Calculated properties

At the ωB97M-V/SMD//B3LYP-D4 level, the third intermediate in the aqueous cleavage of the Si-N bond of SiF3-NHCH3 (a cluster model of SiCN) by H3PO4 (3 further explicit waters, etchant at 1 mol/L, associative path; at this point: adduct) shows a Si-N Wiberg bond order (bond to the leaving group) of 0.46, an intrinsic atomic orbital charge on the central Si of 1.94 e and an intrinsic atomic orbital charge on the leaving N of -0.62 e.
At the ωB97M-V/SMD//B3LYP-D4 level, the second transition state in the aqueous cleavage of the Si-N bond of Si(OH)3-NHSiH3 (a cluster model of silicon nitride) by F⁻ (2 further explicit waters, etchant at 1 mol/L, associative path; at this point: H transfer) shows a Si-N Wiberg bond order (bond to the leaving group) of 0.48, an intrinsic atomic orbital charge on the central Si of 1.88 e and an intrinsic atomic orbital charge on the leaving N of -1.06 e.
According to ωB97M-V/SMD//B3LYP-D4, the third transition state for Si–N bond breaking in silicon nitride wet etching by aqueous OH⁻ (cluster model Si(NH2)2(OH)-NHSiH3) (6 further explicit waters, etchant at 1 mol/L, associative path; at this point: H transfer) has a Si-N Wiberg bond order (bond to the leaving group) of 0.68, an intrinsic atomic orbital charge on the central Si of 1.74 e and an intrinsic atomic orbital charge on the leaving N of -1.17 e.
At the ωB97M-V/SMD//B3LYP-D4 level, the second intermediate formed when F⁻ cleaves the Si–N bond of the silicon nitride cluster model Si(OH)3–NHSiH3 in water (6 further explicit waters, etchant at 1 mol/L, associative path; at this point: adduct) shows a Si-N Wiberg bond order (bond to the leaving group) of 0.38, an intrinsic atomic orbital charge on the central Si of 1.89 e, an intrinsic atomic orbital charge on the leaving N of -0.95 e and a Si-F Wiberg bond order (new bond) of 0.52.
According to ωB97M-V/SMD//B3LYP-D4, the fifth intermediate in the aqueous cleavage of the Si-N bond of Si(CH3)(NH2)2-NHSiH3 (a cluster model of SiCN) by HF2⁻ with NH4⁺ (3 further explicit waters, etchant at 1 mol/L, its parts already together, associative path; at this point: adduct) has a Si-N Wiberg bond order (bond to the leaving group) of 0.38, an intrinsic atomic orbital charge on the central Si of 1.73 e and an intrinsic atomic orbital charge on the leaving N of -0.91 e.
At the ωB97M-V/SMD//B3LYP-D4 level, the INT3 species formed when aqueous OH⁻ cleaves the Si-N bond of the SiCN cluster model SiF3-NHSi(CH3)3 (3 further explicit waters, etchant at 1 mol/L, associative path; at this point: adduct) shows a Si-N Wiberg bond order (bond to the leaving group) of 0.40, an intrinsic atomic orbital charge on the central Si of 1.95 e, an intrinsic atomic orbital charge on the leaving N of -0.93 e and a Si-O Wiberg bond order (new bond) of 0.90.
According to ωB97M-V/SMD//B3LYP-D4, the third transition state in the aqueous cleavage of the Si-N bond of Si(NHSiH3)3-NH2 (a cluster model of silicon nitride) by HO2⁻ (keeping its O-O bond) (3 further explicit waters, etchant at 1 mol/L, associative path; at this point: Si-N breaks) has a Si-N Wiberg bond order (bond to the leaving group) of 0.17, an intrinsic atomic orbital charge on the central Si of 1.74 e and an intrinsic atomic orbital charge on the leaving N of -0.81 e.
At the ωB97M-V/SMD//B3LYP-D4 level, the first transition state in the aqueous cleavage of the Si-N bond of Si(OSi(OH)3)(OH)2-NHSiH3 (a cluster model of nitride with silica on it) by H2F3⁻ (3 further explicit waters, etchant at 1 mol/L, associative path; at this point: Si-F forms) shows a Si-N Wiberg bond order (bond to the leaving group) of 0.54, an intrinsic atomic orbital charge on the central Si of 1.89 e, an intrinsic atomic orbital charge on the leaving N of -0.96 e and a Si-F Wiberg bond order (forming bond) of 0.14.
At the ωB97M-V/SMD//B3LYP-D4 level, the first transition state in the aqueous cleavage of the Si-N bond of Si(NHSiH3)F2-NHSiH3 (a cluster model of silicon nitride) by H2F3⁻ (3 further explicit waters, etchant at 1 mol/L, associative path; at this point: Si-F forms and H transfer) shows a Si-N Wiberg bond order (bond to the leaving group) of 0.79, an intrinsic atomic orbital charge on the central Si of 1.95 e, an intrinsic atomic orbital charge on the leaving N of -1.19 e and a Si-F Wiberg bond order (forming bond) of 0.06.
According to ωB97M-V/SMD//B3LYP-D4, the first intermediate in the aqueous cleavage of the Si-N bond of Si(NH2)(OH)2-NH2 (a cluster model of silicon nitride) by OH⁻ with N(CH3)4⁺ (3 further explicit waters, etchant at 1 mol/L, its parts already together, associative path; at this point: adduct) has a Si-N Wiberg bond order (bond to the leaving group) of 0.71, an intrinsic atomic orbital charge on the central Si of 1.79 e and an intrinsic atomic orbital charge on the leaving N of -1.01 e.
At the ωB97M-V/SMD//B3LYP-D4 level, the fifth intermediate in the aqueous cleavage of the Si-N bond of Si(NH2)3-N(SiH3)2 (a cluster model of silicon nitride) by HF with H3PO4 (3 further explicit waters, etchant at 1 mol/L, its parts already together, associative path; at this point: adduct) shows a Si-N Wiberg bond order (bond to the leaving group) of 0.65, an intrinsic atomic orbital charge on the central Si of 1.70 e and an intrinsic atomic orbital charge on the leaving N of -1.32 e.
According to ωB97M-V/SMD//B3LYP-D4, the first intermediate in the aqueous acid hydrolysis of the Si-N bond of SiF3-N(SiH3)2 (a cluster model of silicon nitride) with H3O⁺ (2 further explicit waters, etchant at 1 mol/L, associative path; at this point: adduct) has a Si-N Wiberg bond order (bond to the leaving group) of 0.77, an intrinsic atomic orbital charge on the central Si of 1.99 e, an intrinsic atomic orbital charge on the leaving N of -1.35 e and a Si-O Wiberg bond order (new bond) of 0.36.